First-principles data

## NaInSnO4 (Pmc2_1, orthorhombic)
DFT (PBE) results
E_f: -1.6 eV/atom

## ordered In0.5Ga0.25Al0.25Sb (R3m, rhombohedral)
r2SCAN meta-GGA results
E_f: -0.2 eV/atom

## In2Al3BN6 (P3m1, trigonal)
DFT (PBE) results
E_f: -0.5 eV/atom

## ZrSi3O8 (R3m)
DFT-LDA results
E_f: -3.1 eV/atom

## Ta10Ge3Si3 (Fmm2)
DFT (PBEsol) results
remark: doubtful: it includes the strain energy of another functional's geometry
E_f: -0.5 eV/atom

## Pt4SSeTe6 (Pm)
DFT-LDA results
remark: doubtful: it includes the strain energy of another functional's geometry
E_f: -0.3 eV/atom

## TbFe10Si2 (Immm, orthorhombic)
DFT (PBE) results
E_f: -0.2 eV/atom

## ordered Mg3Sb1.5As0.5 (R-3m, rhombohedral)
LAK results
remark: doubtful: it includes the strain energy of another functional's geometry
E_f: -0.3 eV/atom

## 2H-TaSe2
r²SCAN+rVV10 results
remark: doubtful: it includes the strain energy of another functional's geometry
E_f: -0.9 eV/atom

## calcite CaCO3 (R-3c)
SCAN results
remark: doubtful: it includes the strain energy of another functional's geometry
E_f: -2.5 eV/atom
experiment: formation enthalpy -1207 kJ/mol (trigonal)

## InLuO3 (R32, rhombohedral)
r2SCAN meta-GGA results
remark: doubtful: it includes the strain energy of another functional's geometry
E_f: -2.8 eV/atom

## Fe2N3 (P-3m1, trigonal)
r2SCAN meta-GGA results
remark: doubtful: it includes the strain energy of another functional's geometry
E_f: 0.2 eV/atom